First-principles data

Crystal, Space group, Functional, Elastic shear modulus [GPa], Tensile modulus [GPa]
Y3Si4, Cmcm, DFT-r2SCAN, 58, 141